Compound; Space group; Case; Method; Remark; Surface energy σ [J/m²]
BaCaCdAs2; Cmc2_1; (110) surface, 8.6 Å film; BLYP; doubtful: it includes the strain energy of another functional's geometry; 0.59
LaIrGeN; P4/nmm; (100) surface, 6.0 Å film; HSE06; doubtful: it includes the strain energy of another functional's geometry; 1.54
YIrPtSi2; P4/nmm; (100) surface, 10.2 Å film; r2SCAN; -; 1.82
monoclinic FeAsO4; P21/c; (010) surface, 12.2 Å film; SevenNet-l3i5 (machine-learned potential); not the ground state; 0.58
Nb5Mn; P4/mmm; (101) surface, 9.1 Å film; r2SCAN; -; 2.55
W2Mo8Cr; C2/m; (001) surface, 13.4 Å film; HSE06; doubtful: it includes the strain energy of another functional's geometry; 3.90
Na2MgSnSe4; I-4; (100) surface, 6.9 Å film; PBEsol; -; 0.32
BaPdAlSi2; I-4m2; (100) surface, 8.6 Å film; r²SCAN+rVV10; doubtful: it includes the strain energy of another functional's geometry; 1.09
ordered Cd0.2Hg0.4Zn0.4Se; Imm2; (100) surface, 8.3 Å film; HSE06; -; 0.24
Sr2Pd4P3; I-4m2; (100) surface, 6.3 Å film; HSE06; doubtful: it includes the strain energy of another functional's geometry; 1.10
HfPTe; Immm; (010) surface, 11.1 Å film; r2SCAN; -; 0.36
La2CoCuO6; R-3; (11-20) surface, 5.5 Å film; r²SCAN+rVV10; doubtful: it includes the strain energy of another functional's geometry; 1.13
CuMoO4-III; P-1; (001) surface, 5.8 Å film; PET-OMat-S (machine-learned potential); not the ground state; 0.23
Mg5Pd6Sn; P2/m; (001) surface, 19.9 Å film; HSE03; doubtful: it includes the strain energy of another functional's geometry; 1.17
ordered In0.6Al0.4P; C2; (100) surface, 18.1 Å film; r2SCAN; -; 1.61
BaPd2Ge; P6_3/mmc; (11-20) surface, 10.9 Å film; r2SCAN; -; 0.87
BaAlSnH; P3m1; (11-20) surface, 9.1 Å film; r2SCAN; -; 0.78
Rb2IrO2F4; C2/m; (110) surface, 20.7 Å film; HSE06; -; 0.18
Ru3Co; P6_3/mmc; (10-10) surface, 4.6 Å film; MACE-MPA-0 (machine-learned potential); -; 2.39
ordered NbW0.5Mo0.5C2; P3m1; (11-20) surface, 5.9 Å film; HISS; doubtful: it includes the strain energy of another functional's geometry; 3.27
VCr2; I4/mmm; (001) surface, 4.3 Å film; PET-OMat-S (machine-learned potential); -; 3.31
westerveldite (FeAs); -; (001) surface, 11.8 Å film; BEEF-vdW; "not the ground state; doubtful: it includes the strain energy of another functional's geometry"; 1.48
Ba4SbTe2Br; I4/mmm; (100) surface, 13.8 Å film; SCAN; doubtful: it includes the strain energy of another functional's geometry; 0.31
Zr2S; P-3m1; (11-20) surface, 14.1 Å film; PET-MAD-S 1.6 (machine-learned potential); -; 1.80
Rb2N3I; P4/mbm; (100) surface, 15.5 Å film; PBEsol; -; 0.16
ScZr8; I4/mmm; (001) surface, 8.8 Å film; r2SCAN; -; 1.48
Li3NbO4; I4/mmm; (100) surface, 4.1 Å film; optB88-vdW; doubtful: it includes the strain energy of another functional's geometry; 0.63
trigonal Na3InCl6; P-31c; (0001) surface, 18.5 Å film; LDA; doubtful: it includes the strain energy of another functional's geometry; 0.14
FeCo3Ni8; P-31m; (10-10) surface, 11.0 Å film; r2SCAN; doubtful: it includes the strain energy of another functional's geometry; 2.60
Ga2AlAs3; Cc; (010) surface, 10.4 Å film; r2SCAN; -; 0.66
Ti2WCu; P4/mmm; (110) surface, 4.5 Å film; r²SCAN+SOC; -; 2.23
TiAu2Zn2; Cmcm; (010) surface, 8.6 Å film; vdW-DF-cx; doubtful: it includes the strain energy of another functional's geometry; 1.72